Calculated properties

Task: estimate the r2SCAN result for Laves phase U₂Fe₃Ge(101̄1) (terminated by a half-occupied layer of UFe over U).
Answer: work function Φ 2.94 eV

Q: What does HSE06 give for S on O's site next to interstitial Cu in α-quartz SiO2 in P3221 (remark: S_O–Cu_i(+2) is lower with its parts further apart)?
A: The pairing energy (> 0 is attractive) for (S_O–Cuᵢ) (q = +2) from S_O (q = +1) + Cuᵢ (q = +1) is 0.27 eV.

Task: estimate the r2SCAN with HSE06 band edges result for Sr-site Li in hexagonal Sr₂(NO₃)(OH)₃ in P6̄2m (Δμ from equilibrium with the host's decomposition products) (remark: further charges may be stable).
Answer: defect formation energy ΔHD,q (q = +1, EF = EV) 3.20 eV, defect formation energy ΔHD,q (q = 0, EF = EV) 2.48 eV and defect formation energy ΔHD,q (q = -1, EF = EV) 4.38 eV

Q: What does HSE06 give for the (010) surface of BaTi2O5 in C2/m (ending in BaTi2O5 over BaTi2O5, from the bulk band edges)?
A: The valence band maximum below the vacuum level is 6.06 eV.